Calculated properties

Crystal; System; Method; Remark; Result
amorphous In-Ga-Zn-O (In:Ga:Zn = 1:1:2); "Ga atom (bonded to 5 O; 2.49 Å from the defect) at an O vacancy holding one H (charge +1; as H on metal; the missing O was bonded to 1 In, 1 Ga and 2 Zn; nearest metals Zn at 1.6 Å, In at 2.0 Å, Ga at 2.5 Å, Zn at 3.1 Å and Zn at 3.3 Å)"; HSE06 on r2SCAN geometries; "such values missed their lab check; a learned potential made the glass; includes a lasting rearrangement of the glass"; NQCC C_Q for Ga-71 -28.2 MHz
amorphous In-Ga-Zn oxide (In:Ga:Zn = 1:2:1); "Ga atom (with a share of the trapped electrons; neighbours O at 1.88, 1.90 and 1.94 Å; nearest metal Ga at 2.52 Å; 1.66 Å from the defect) at an O vacancy (charge 0; the missing O was bonded to 3 Ga; nearest metals Ga at 1.5 Å, Ga at 1.7 Å, Ga at 2.6 Å, Ga at 3.4 Å and Zn at 3.4 Å)"; HSE06 on r2SCAN geometries; "such values missed their lab check; a learned potential made the glass"; "NQCC C_Q for Ga-71 -22.1 MHz; asymmetry η_Q of the quadrupole coupling tensor 0.64"
Ga2O3 in the amorphous phase; Ga atom (bonded to 5 O at 1.90 to 2.00 Å), quenched structure 3, no defects; r2SCAN with semicore states; "such values missed their lab check; a learned potential made the glass"; NQCC C_Q for Ga-71 14.3 MHz
a-GaZnO (Ga:Zn = 2:1); Ga atom (bonded to 5 O at 1.88 to 2.17 Å), quenched structure 1, no defects; r2SCAN meta-GGA; "such values missed their lab check; a learned potential made the glass"; "NQCC C_Q for Ga-71 -11.4 MHz; asymmetry η_Q of the quadrupole coupling tensor 0.21"
amorphous In-Ga-Zn-O (In:Ga:Zn = 3:1:2); "Ga atom (bonded to 5 O; 3.03 Å from the defect) at an O vacancy (charge 0; the missing O was bonded to 2 In, 1 Ga and 1 Zn; nearest metals Ga at 1.5 Å, In at 1.9 Å, Zn at 2.0 Å, In at 2.6 Å and Ga at 3.0 Å)"; HSE06 on r2SCAN geometries; "such values missed their lab check; a learned potential made the glass"; NQCC C_Q for Ga-71 11.6 MHz
amorphous InGaZnO4 of low density (5.24 g/cm³); "Ga atom (bonded to 4 O; 3.34 Å from the defect) at an O vacancy holding one H (charge +1; as H on metal; the missing O was bonded to 2 Ga and 1 Zn; nearest metals Ga at 1.7 Å, Zn at 1.8 Å, Ga at 2.8 Å, Zn at 3.4 Å and Ga at 3.7 Å)"; HSE06 on r2SCAN geometries; "such values missed their lab check; a learned potential made the glass; the structure isn't a minimum in HSE06; includes a lasting rearrangement of the glass"; NQCC C_Q for Ga-71 11.0 MHz
amorphous In-Ga oxide (In:Ga = 1:1); "Ga atom (bonded to 4 O; 2.80 Å from the defect) at interstitial H (charge +1; as a hydroxyl; nearest metals In at 2.6 Å, Ga at 2.8 Å, In at 2.8 Å, Ga at 3.0 Å and Ga at 3.0 Å)"; r2SCAN meta-GGA; "such values missed their lab check; a learned potential made the glass"; "NQCC C_Q for Ga-71 22.0 MHz; asymmetry η_Q of the quadrupole coupling tensor 0.34"
amorphous In-Ga-Zn oxide (In:Ga:Zn = 2:2:1); Ga atom (bonded to 5 O at 1.88 to 2.08 Å), defect-free, quenched sample 6; r2SCAN with semicore states; "such values missed their lab check; a learned potential made the glass"; NQCC C_Q for Ga-71 14.9 MHz
amorphous In-Ga-Zn-O (In:Ga:Zn = 4:1:1); "Ga atom (bonded to 5 O; to 4 O without the defect; 3.85 Å from the defect) at interstitial H (charge -1; as a hydroxyl; nearest metals In at 2.4 Å, Zn at 2.5 Å, In at 2.5 Å, In at 2.8 Å and In at 2.9 Å)"; r2SCAN meta-GGA; "such values missed their lab check; a learned potential made the glass; metals trap two of the electrons, and in HSE06 such forms are almost never as stable as charge +1; includes a lasting rearrangement of the glass; the sign means little, as η is near 1"; "NQCC C_Q for Ga-71 7.5 MHz; asymmetry η_Q of the quadrupole coupling tensor 0.97"
amorphous In-Ga-Zn oxide (In:Ga:Zn = 1:3:2); "Ga atom (bonded to 4 O; 3.67 Å from the defect) at interstitial H (charge -1; as a hydroxyl; nearest metals Ga at 2.4 Å, Zn at 2.6 Å, In at 3.0 Å, Ga at 3.1 Å and Zn at 3.3 Å)"; LAK on r2SCAN geometries; "such values missed their lab check; a learned potential made the glass; metals trap two of the electrons, and in HSE06 such forms are almost never as stable as charge +1; includes a lasting rearrangement of the glass"; NQCC C_Q for Ga-71 -15.3 MHz
amorphous In-Ga-Zn-O (In:Ga:Zn = 2:1:1); "Ga atom (bonded to 5 O; 3.73 Å from the defect) at interstitial H (charge -1; as H on metal; nearest metals Zn at 1.6 Å, In at 2.0 Å, In at 2.4 Å, Zn at 2.8 Å and Ga at 3.7 Å)"; LAK on r2SCAN geometries; "such values missed their lab check; a learned potential made the glass; usually not the lowest form at this charge; includes a lasting rearrangement of the glass"; NQCC C_Q for Ga-71 11.0 MHz
a-InGaO (In:Ga = 1:2); "Ga atom (bonded to 4 O; 3.70 Å from the defect) at an O vacancy (charge 0; the missing O was bonded to 1 In and 2 Ga; nearest metals Ga at 1.6 Å, Ga at 1.8 Å, In at 2.2 Å, Ga at 3.2 Å and Ga at 3.5 Å)"; LAK on r2SCAN geometries; "such values missed their lab check; a learned potential made the glass"; NQCC C_Q for Ga-71 -15.8 MHz
amorphous In-Ga-Zn-O (In:Ga:Zn = 2:3:1); Ga atom (bonded to 5 O at 1.85 to 1.97 Å), quenched structure 2, no defects; r2SCAN meta-GGA; "such values missed their lab check; a learned potential made the glass; the sign means little, as η is near 1"; "NQCC C_Q for Ga-71 8.7 MHz; asymmetry η_Q of the quadrupole coupling tensor 0.94"
amorphous In-Ga-Zn-O (In:Ga:Zn = 4:2:3); Ga atom (bonded to 4 O at 1.79 to 1.94 Å), quenched structure 6, no defects; r2SCAN meta-GGA; "such values missed their lab check; a learned potential made the glass; the sign means little, as η is near 1"; "NQCC C_Q for Ga-71 26.2 MHz; asymmetry η_Q of the quadrupole coupling tensor 0.99"
a-GaZnO (Ga:Zn = 5:1); "Ga atom (bonded to 4 O; 3.24 Å from the defect) at an O vacancy holding one H (charge +1; as H on metal; the missing O was bonded to 2 Ga and 2 Zn; nearest metals Ga at 1.9 Å, Zn at 2.0 Å, Zn at 2.3 Å, Ga at 2.4 Å and Ga at 3.2 Å)"; LAK on r2SCAN geometries; "such values missed their lab check; a learned potential made the glass"; NQCC C_Q for Ga-71 10.4 MHz
amorphous In-Ga-Zn-O (In:Ga:Zn = 1:3:6); "Ga atom (bonded to 4 O; 2.92 Å from the defect) at an O vacancy holding one H (charge +1; as H on metal; the missing O was bonded to 1 In, 2 Ga and 1 Zn; nearest metals Ga at 1.8 Å, Zn at 1.9 Å, In at 2.6 Å, Ga at 2.9 Å and Ga at 3.3 Å)"; LAK on r2SCAN geometries; "such values missed their lab check; a learned potential made the glass; includes a lasting rearrangement of the glass"; NQCC C_Q for Ga-71 20.3 MHz
amorphous In-Ga-Zn-O (In:Ga:Zn = 3:1:1); "Ga atom (bonded to 4 O and 1 H; to 4 O without the defect; 1.85 Å from the defect) at interstitial H (charge -1; as H on metal; nearest metals In at 1.8 Å, Ga at 1.9 Å, In at 2.8 Å, In at 3.0 Å and In at 3.2 Å)"; r2SCAN meta-GGA; "such values missed their lab check; a learned potential made the glass; usually not the lowest form at this charge"; "NQCC C_Q for Ga-71 -11.2 MHz; asymmetry η_Q of the quadrupole coupling tensor 0.45"